HSE06 hybrid DFT run on cubic Ba2PaIrS6 (space group Fm-3m, cubic) finished: theoretical smallest direct gap = 2.31 eV, theoretical Eg (with SOC) = 2.07 eV, theoretical min. direct gap (incl. SOC) = 2.21 eV